First-principles data

## LaAsO₃ (space group R3m, #160)
MS2 results
remark: doubtful
hole mass (harmonic mean over directions): 4.152 m_e

## Sn₂HfBa₃O₉ (space group P3̄m1, #164)
GGA-PBEsol results
remark: doubtful
hole mass (harmonic mean over directions): 1.101 m_e

## ZnPbS₂ (space group Pmn2₁, #31)
r²SCAN results
hole mass (harmonic mean over directions): 0.895 m_e

## BaCa2SeO6 (space group R-3)
r²SCAN results
remark: doubtful
hole mass (harmonic mean over directions): 3.127 m_e

## CaGeTe₂ (space group R3̄m, #166)
WC results
hole mass (harmonic mean over directions): 0.911 m_e

## Ca₅S₄Se (space group C2/m, #12)
r²SCAN results
hole mass (harmonic mean over directions): 0.563 m_e

## BiRuTiLi (space group F4̄3m, #216)
AM05 results
hole mass (harmonic mean over directions): 0.767 m_e

## Rb3TaS2Se2 (space group Fmm2)
EV93 results
hole mass (harmonic mean over directions): 1.643 m_e

## Li₂Na₄PSb (space group Amm2, #38)
LDA results
hole mass (harmonic mean over directions): 0.594 m_e

## GaAlK₂S₄ (space group C2, #5)
AK13 results
hole mass (harmonic mean over directions): 2.843 m_e

## CsK2TlCl4 (space group P2/m)
HISS results
remark: doubtful
hole mass (harmonic mean over directions): 1.884 m_e

## Sc₂MgO₄ (space group Cmce, #64)
GGA-PBEsol results
remark: doubtful
hole mass (harmonic mean over directions): 2.114 m_e

## CuSr₂O₂I (space group R3̄m, #166)
GGA-PBEsol results
remark: doubtful
hole mass (harmonic mean over directions): 8.104 m_e

## AlB₄N₅ (space group I4̄, #82)
rSCAN results
hole mass (harmonic mean over directions): 0.582 m_e

## Ti₂SnCaO₆ (space group Amm2, #38)
LDA results
hole mass (harmonic mean over directions): 1.015 m_e
shear modulus (Hill average): 50.45 GPa
Young's modulus (Hill average): 129.6 GPa
Poisson's ratio (Hill average): 0.284
longitudinal speed of sound in a polycrystal: 5.894 km/s

## W₃Te₅O (space group Cm, #8)
r²SCAN results
hole mass (harmonic mean over directions): 0.931 m_e

## Sn₂MgS₂Se (space group Immm, #71)
mTASK results
remark: doubtful
hole mass (harmonic mean over directions): 0.312 m_e

## Mg₂SeTe (space group P4/mmm, #123)
N12 results
hole mass (harmonic mean over directions): 0.469 m_e
shear modulus (Hill average): 37.40 GPa
Young's modulus (Hill average): 91.43 GPa
elastic constant C11: 104.3 GPa
elastic constant C12: 32.41 GPa

## Co₂SbAsS₂ (space group P2₁, #4)
r²SCAN results
hole mass (harmonic mean over directions): 0.535 m_e
highest zone-centre vibration of the computed cell: 393.7 cm⁻¹
energy of mixing from CoAsS and CoSbS in the Pca21 structure: 23.89 meV/atom

## Tl₂ZnSiP₄ (space group I4̄2m, #121)
r2SCAN+SOC results
hole mass (harmonic mean over directions): 0.154 m_e

## Li₂NaAsBr₆ (space group R3̄, #148)
r2SCAN+SOC results
hole mass (harmonic mean over directions): 2.848 m_e

## Pb₂AgLiBr₆ (space group R3, #146)
GGA-PBEsol results
remark: doubtful
hole mass (harmonic mean over directions): 2.175 m_e

## Al₆P₂As₃Sb (space group Pmm2, #25)
r²SCAN results
hole mass (harmonic mean over directions): 0.319 m_e

## Bi₃YS₄Se₂ (space group Pm, #6)
HSE06+D3(BJ) results
hole mass (harmonic mean over directions): 0.397 m_e
shear modulus (Hill average): 24.16 GPa
Young's modulus (Hill average): 60.82 GPa
highest zone-centre vibration of the computed cell: 277.6 cm⁻¹
energy of mixing from Bi2S2Se and Y2S2Se in the R-3m structure: -0.270 meV/atom
Poisson's ratio (Hill average): 0.259

## PbB₂GeO₆ (space group R3̄, #148)
GGA-PBEsol results
hole mass (harmonic mean over directions): 1.656 m_e
shear modulus (Hill average): 57.29 GPa
Young's modulus (Hill average): 150.1 GPa
elastic constant C11: 293.4 GPa
elastic constant C12: 94.44 GPa

## AlNaH₄ (space group Cmcm, #63)
r2SCAN+D3(BJ) results
remark: doubtful
hole mass (harmonic mean over directions): 1.438 m_e

## Sn₂ZnMgAs₄ (space group I4̄, #82)
r2SCAN+SOC results
hole mass (harmonic mean over directions): 0.125 m_e

## ScLi₂RbSb₂ (space group P3̄m1, #164)
SG4 results
hole mass (harmonic mean over directions): 0.315 m_e
shear modulus (Hill average): 19.98 GPa
Young's modulus (Hill average): 48.71 GPa
elastic constant C11: 73.77 GPa
elastic constant C12: 18.78 GPa

## SrS₂O₆ (space group R3, #146)
vdW-DF3-opt1 results
remark: doubtful
hole mass (harmonic mean over directions): 1.910 m_e

## InScN₂ (space group P4/nmm, #129)
GGA-PBEsol results
hole mass (harmonic mean over directions): 0.486 m_e
shear modulus (Hill average): 122.0 GPa
Young's modulus (Hill average): 302.7 GPa
elastic constant C11: 373.9 GPa
elastic constant C12: 80.69 GPa

## Sc2BiAsO6 (space group R3m)
r2SCAN+D3(BJ) results
hole mass (harmonic mean over directions): 1.807 m_e

## Cs2AlCl5 (space group I4mm)
r2SCAN+D4 results
remark: doubtful
hole mass (harmonic mean over directions): 2.905 m_e